DFT results

rhombohedral ordered Ga₀.₂Al₀.₈ (R3̄m) / r²SCAN / enthalpy of formation: 0.04 eV per atom
BeCdSn2P4 (I-4) / r²SCAN / total magnetic moment per atom: 0.00 μ_B/atom
alpha-ZrNCl (Pmmn) / HSE (remark: or more) / HSE06-calculated hole mass mh along the highest-mass direction: 50 m_e
orthorhombic Ra₂Pb (100) (Pnma) / r²SCAN / E_surf: 0.42 J m⁻²
K4Dy3BiS8 (R-3m) / r²SCAN / atomic volume: 26.1 Å³ per atom
NiAs-type PtSb (P63/mmc) / r²SCAN / ρ(300 K) for 8 nm × 8 nm wire from r2SCAN: 32.3 μΩ cm
monoclinic Cs₂BaGeCl₆ (Cm) / r²SCAN / atomic volume: 34.2 Å³ per atom
rhombohedral PbBiFeTiO₆ (011̄5) (R3) / r2SCAN+U / E_surf: 0.90 J m⁻²
hexagonal LaAlTeO₆ (P6₃22) / a learned potential, at 300 K with vibrations, on a structure that the potential relaxed and DFT didn't / volume at room temperature from a machine-learned potential including vibrational effects: 12.85 Å³ per atom
trigonal GeSbTe (P3̄m1) / r2SCAN+rVV10 / atomic volume: 28.8 Å³ per atom
cubic Lu₃GaN (100) (Pm3̄m) / r²SCAN / E_surf: 1.23 J m⁻²
cubic BiTe (311) (Fm3̄m) / r2SCAN+rVV10 / E_surf: 0.25 J m⁻²
monoclinic In₅S₇ (101) (C2/m) / r²SCAN / E_surf: 0.21 J m⁻²
rhombohedral Rh₂H₃ (R3̄c) / r²SCAN / total magnetic moment per atom: 0.00 μ_B/atom
cubic Cu₄TiSe₄ (P4̄3m) / HSE / total magnetic moment per atom: 0.00 μ_B/atom
LaPtSb (F-43m) / r2SCANh / enthalpy of formation: -1.39 eV per atom
orthorhombic PrAc₂RhO₇ (Cmcm) / r²SCAN / incompressibility: 118 GPa
monoclinic ordered In₀.₇₅Ga₀.₂₅Pa₃N₆ (Cm) / r²SCAN / crystallographic density Dx: 10.18 g/cm3 / decomposition energy ΔEd (compound minus competing phases): 56 meV atom⁻¹ / energy of cohesion: 6.57 eV per atom
orthorhombic CsCdP (Cmce) / HSE / theoretical VBM–CBM gap: 1.36 eV
orthorhombic Pb₃O₂Br₂ (Pnma) / an optimally tuned hybrid with spin-orbit coupling / theoretical VBM–CBM gap: 3.78 eV
rhombohedral Dy₆ReO₁₂ (R3̄) / r²SCAN / atomic volume: 13.4 Å³ per atom
LaRu2Ga2B (P4/mmm) / GGA-PBEsol / atomic volume: 16.1 Å³ per atom
trigonal Li₂Ag₄PbBr₈ (P3̄m1) / r2SCAN+rVV10 / enthalpy of formation: -0.87 eV per atom
orthorhombic Rb₂Nb₃W₃O₁₄F₄ (Pmm2) / optB86b-vdW / atomic volume: 14.7 Å³ per atom
hexagonal WC (303̄1) / r²SCAN / E_surf: 4.00 J m⁻² [experiment: WC (P-6m2): mean surface energy = 2.8 J/m²]
orthorhombic La₃RuN₄S (Pnma) / r²SCAN / site magnetic moment (max.): 0.37 μ_B / magnetisation μ0M: 0.00 T / E(lowest non-FM order) − E(FM): -6 meV per magnetic atom
cubic Y₃Pd₈Sb₄ (Fm3̄m) / r²SCAN / total magnetic moment per atom: 0.00 μ_B/atom
ZnBe2Se2S (Imm2) / G0W0@r2SCAN (with r2SCAN's spin-orbit coupling added) / theoretical minimum direct band gap (G0W0+SOC): 4.77 eV / theoretical energy of the minimum direct gap above Eg in G₀W₀ with SO coupling: 0.52 eV
tetragonal RbBa₂SiO₄F (I4/mcm) / HSE / theoretical VBM–CBM gap: 6.08 eV
rhombohedral AgNbO₃ (R3c) / r2SCAN+rVV10 / shear modulus μ: 37 GPa / Young modulus: 103 GPa
tetragonal AlTaSiO₆ (P4₂nm) / MPB, on r2SCAN with the gap of HSE06 / short-wavelength limit of anomalous group-velocity dispersion in a waveguide: 570 nm
orthorhombic TiGeSi (Fdd2), spin-orbit: if heavy / phonons alone in r2SCAN, at 300 K / phonon-limited electrical resistivity at room temperature: 13.19 μΩ cm / electron mean free path λ at room temperature (r2SCAN, with any SOC correction): 11.0 nm